r²SCAN predicts that a Ga atom (bonded to 6 O; 3.61 Å from the defect) at an O vacancy with one H 4.0 Å away (charge +1; as H on metal; the missing O was bonded to 3 Ga; the metals nearest to the vacant site are Ga at 1.7 Å, Ga at 2.1 Å, Ga at 2.4 Å, Ga at 3.0 Å and Ga at 3.4 Å) in amorphous gallium zinc oxide with an atomic Ga:Zn ratio of 5:1 (remark: not checked against measurements; a learned potential made the glass; includes a lasting rearrangement of the glass; without the cell's charged background, about 0.2 eV higher per unit of positive charge; with the core hole its sign may differ) has an initial-state gallium 1s core-electron binding energy minus its mean value in the film without defects of -0.41 eV and a ΔE$_B$(Ga 1s, initial state) with respect to the same site in the defect-free cell of -0.07 eV.
r²SCAN predicts that a Ga atom (bonded to 4 O; 3.79 Å from the defect) at an O vacancy (charge +2; the missing O was bonded to 2 Ga and 1 Zn; nearest metals Ga at 1.8 Å, Zn at 1.9 Å, Ga at 2.7 Å, In at 3.1 Å and Zn at 3.1 Å) in a-In–Ga–Zn–O with cation ratio In:Ga:Zn = 1:3:6 (remark: not checked against measurements; a learned potential made the glass; without the cell's charged background, about 0.2 eV higher per unit of positive charge; with the core hole its sign may differ) has an initial-state gallium 1s core-electron binding energy minus its mean value in the film without defects of 0.09 eV and a ΔE$_B$(Ga 1s, initial state) with respect to the same site in the defect-free cell of -0.17 eV.
r²SCAN gives a Ga atom (bonded to 4 O; 2.26 Å from the defect) at an O vacancy (charge +2; the missing O was bonded to 3 Ga; nearest metals Ga at 2.3 Å, Ga at 2.3 Å, Ga at 2.9 Å, Zn at 3.0 Å and Ga at 3.0 Å) in a-In–Ga–Zn–O with cation ratio In:Ga:Zn = 1:4:1 (remark: not checked against measurements; a learned potential made the glass; includes a lasting rearrangement of the glass; without the cell's charged background, about 0.2 eV higher per unit of positive charge; with the core hole its sign may differ) an initial-state gallium 1s core-electron binding energy minus its mean value in the film without defects of 0.29 eV and a ΔE$_B$(Ga 1s, initial state) with respect to the same site in the defect-free cell of -0.08 eV.
r²SCAN predicts that a Ga atom (bonded to 4 O; 3.22 Å from the defect) at interstitial H (charge -1; as H on metal; nearest metals Zn at 1.7 Å, Zn at 1.7 Å, Zn at 2.8 Å, Zn at 3.1 Å and Ga at 3.2 Å) in amorphous gallium zinc oxide with an atomic Ga:Zn ratio of 1:1 (remark: not checked against measurements; a learned potential made the glass; usually not the lowest form at this charge; without the cell's charged background, about 0.2 eV higher per unit of positive charge; with the core hole its sign may differ) has an initial-state gallium 1s core-electron binding energy minus its mean value in the film without defects of 0.01 eV and a ΔE$_B$(Ga 1s, initial state) with respect to the same site in the defect-free cell of -0.02 eV.
r²SCAN gives a Ga atom (bonded to 4 O; to 5 O without the defect; 2.96 Å from the defect) at an O vacancy with one H 3.6 Å away (charge -1; as H on metal; the missing O was bonded to 2 In and 1 Ga; the metals nearest to the vacant site are Zn at 1.5 Å, In at 1.9 Å, Zn at 2.1 Å, Zn at 2.6 Å and Ga at 3.0 Å) in a-InGaZnO$_4$ (cooling rate 270 K/ps) (remark: not checked against measurements; a learned potential made the glass; metals trap two of the electrons, and in HSE06 such forms are almost never as stable as charge +1; includes a lasting rearrangement of the glass; without the cell's charged background, about 0.2 eV higher per unit of positive charge; with the core hole its sign may differ) an initial-state gallium 1s core-electron binding energy minus its mean value in the film without defects of -0.14 eV and a ΔE$_B$(Ga 1s, initial state) with respect to the same site in the defect-free cell of 0.20 eV.
r²SCAN predicts that a Ga atom (with a share of the trapped electrons; neighbours O at 1.89, 1.93 and 1.93 Å; nearest metal Zn at 2.51 Å; 1.71 Å from the defect) at an O vacancy (charge 0; the missing O was bonded to 1 Ga and 3 Zn; nearest metals Zn at 1.6 Å, Ga at 1.7 Å, Zn at 2.3 Å, Zn at 2.5 Å and In at 3.2 Å) in amorphous In-Ga-Zn oxide (In:Ga:Zn = 3:2:1) (remark: not checked against measurements; a learned potential made the glass; with the core hole its sign may differ) has an initial-state gallium 1s core-electron binding energy minus its mean value in the film without defects of -0.12 eV and a ΔE$_B$(Ga 1s, initial state) with respect to the same site in the defect-free cell of -0.07 eV.
r²SCAN predicts that a Ga atom (bonded to 5 O; 3.61 Å from the defect) at interstitial H (charge -1; as H on metal; nearest metals Ga at 1.7 Å, Ga at 1.8 Å, Zn at 2.7 Å, Zn at 3.0 Å and Ga at 3.1 Å) in amorphous gallium zinc oxide with an atomic Ga:Zn ratio of 2:1 (remark: not checked against measurements; a learned potential made the glass; usually not the lowest form at this charge; without the cell's charged background, about 0.2 eV higher per unit of positive charge; with the core hole its sign may differ) has an initial-state gallium 1s core-electron binding energy minus its mean value in the film without defects of -0.43 eV and a ΔE$_B$(Ga 1s, initial state) with respect to the same site in the defect-free cell of -0.40 eV.
r²SCAN predicts that a Ga atom (bonded to 4 O; 3.20 Å from the defect) at an O vacancy holding one H (charge -1; as H on metal; the missing O was bonded to 2 In and 1 Ga; nearest metals In at 1.8 Å, In at 1.8 Å, Ga at 2.1 Å, In at 3.1 Å and Ga at 3.2 Å) in a-In–Ga–Zn–O with cation ratio In:Ga:Zn = 4:2:3 (remark: not checked against measurements; a learned potential made the glass; it may ionize in a larger cell; metals trap two of the electrons, and in HSE06 such forms are almost never as stable as charge +1; without the cell's charged background, about 0.2 eV higher per unit of positive charge; with the core hole its sign may differ) has an initial-state gallium 1s core-electron binding energy minus its mean value in the film without defects of -0.12 eV and a ΔE$_B$(Ga 1s, initial state) with respect to the same site in the defect-free cell of 0.00 eV.